Computed values

scalar-relativistic LDA run on pair of neutral N and Fe atoms in vacuum, lowest electronic state found, relative to the separate atoms (remark: not checked against measurements) finished: interaction potential at an internuclear distance of 0.125 Å = 8943.4 eV, interaction potential at an internuclear distance of 0.15 Å = 6499.2 eV, interaction potential at an internuclear distance of 0.2 Å = 3705.3 eV, interaction potential at an internuclear distance of 0.25 Å = 2279.9 eV, interaction potential at an internuclear distance of 0.3 Å = 1497.6 eV, interaction potential at an internuclear distance of 0.35 Å = 1037.2 eV